Simulation summary

monoclinic OZn2Zr4 (C2/m)
functional: DFT (r2SCAN)
bulk elastic modulus: 131 GPa

cubic AlIrV6 (Pm-3), (110) surface
functional: DFT (r2SCAN)
work function: 3.91 eV

orthorhombic Mg4Mo3O12 (Pnma)
functional: r2SCAN+U
calculated density: 4.12 g cm⁻³
decomposition energy (negative if stable): 58 meV atom⁻¹

orthorhombic Sc2Th (Cmcm)
functional: DFT (r2SCAN)
volume: 27.5 Å^3/atom

monoclinic GeSc2Te4 (C2/m), K incorporated on the Ge sublattice
functional: a hydrogen-like model (on r2SCAN+rVV10's band mass)
remark: a hydrogen-like estimate
acceptor level above the VBM: 0.00 eV
ionisation energy of the defect's deepest level with respect to the closer band edge: 0.00 eV

monoclinic Cs2P4SnZn3 (Cm)
functional: hybrid DFT (HSE06)
theoretical Eg^dir: 0.82 eV

cubic Ca3Ga4Ni4 (I-43m), (332) surface, NM calculation
functional: DFT (r2SCAN)
E_surf: 1.29 J/m^2

cubic CuPd5Se8 (F-43m), (100) surface
functional: DFT (r2SCAN)
E_surf: 0.57 J/m^2